* hexagonal Re<sub>3</sub>N (space group #187): r2SCAN meta-GGA average volume per atom 12.2 Å3/atom
* La2Y (space group P63/mmc): DFT (PBEsol) average volume per atom 32.9 Å3/atom